Computed values

## RuSe2 (space group Pnnm)
r²SCAN results
K/μ: 1.55
longitudinal wave velocity: 5.80 km s⁻¹
transverse wave speed cT: 3.42 km s⁻¹
average elastic wave velocity vm: 3.79 km s⁻¹
Debye characteristic temperature: 427 K
glass limit of κ_lat: 1.0 W/mK

## BaZnAl2 (space group R-3m)
r²SCAN results
remark: metallic, and in good metals electrons carry most of the heat
K/μ: 1.47
longitudinal wave velocity: 4.45 km s⁻¹
transverse wave speed cT: 2.65 km s⁻¹
average elastic wave velocity vm: 2.94 km s⁻¹
Debye characteristic temperature: 294 K
glass limit of κ_lat: 0.62 W/mK

## ScPdP (space group Pnma)
r²SCAN results
remark: metallic, and in good metals electrons carry most of the heat
K/μ: 1.95
longitudinal wave velocity: 6.20 km s⁻¹
transverse wave speed cT: 3.42 km s⁻¹
average elastic wave velocity vm: 3.81 km s⁻¹
Debye characteristic temperature: 453 K
glass limit of κ_lat: 1.2 W/mK

## ZnMnInS4 (space group Imma)
r²SCAN results
remark: metallic, and in good metals electrons carry most of the heat
K/μ: 3.81
longitudinal wave velocity: 5.00 km s⁻¹
transverse wave speed cT: 2.21 km s⁻¹
average elastic wave velocity vm: 2.49 km s⁻¹
Debye characteristic temperature: 273 K
glass limit of κ_lat: 0.71 W/mK

## La4YSn3 (space group I4/mcm)
r²SCAN results
remark: metallic, and in good metals electrons carry most of the heat
K/μ: 2.55
longitudinal wave velocity: 3.44 km s⁻¹
transverse wave speed cT: 1.75 km s⁻¹
average elastic wave velocity vm: 1.96 km s⁻¹
Debye characteristic temperature: 184 K
glass limit of κ_lat: 0.38 W/mK

## Ti5Zn4Ga (space group P4/mmm)
r²SCAN results
remark: metallic, and in good metals electrons carry most of the heat
K/μ: 1.68
longitudinal wave velocity: 5.86 km s⁻¹
transverse wave speed cT: 3.37 km s⁻¹
average elastic wave velocity vm: 3.75 km s⁻¹
Debye characteristic temperature: 448 K
glass limit of κ_lat: 1.1 W/mK

## CsCl-type GdCd (space group Pm-3m)
r²SCAN results
remark: metallic, and in good metals electrons carry most of the heat
K/μ: 2.27
longitudinal wave velocity: 3.29 km s⁻¹
transverse wave speed cT: 1.73 km s⁻¹
average elastic wave velocity vm: 1.93 km s⁻¹
Debye characteristic temperature: 193 K
glass limit of κ_lat: 0.42 W/mK

## ordered Ta0.5Nb0.5As2 (space group Cm)
r²SCAN results
K/μ: 1.37
longitudinal wave velocity: 5.60 km s⁻¹
transverse wave speed cT: 3.40 km s⁻¹
average elastic wave velocity vm: 3.76 km s⁻¹
Debye characteristic temperature: 426 K
glass limit of κ_lat: 1.0 W/mK